Q: What does PET-MAD-S 1.6 (machine-learned potential) give for rhombohedral KTlBa2Br6 [No. 146]?
A: The GH is 3.89 GPa, the Young's modulus (Voigt–Reuss–Hill average) is 10.79 GPa, the C11 is 23.02 GPa, the C12 is 16.86 GPa, the C13 is 12.72 GPa and the C33 is 17.72 GPa.

Task: estimate the DFT-PBEsol result for YInSiGeO7 [P1].
Answer: average electron effective mass 0.40 m₀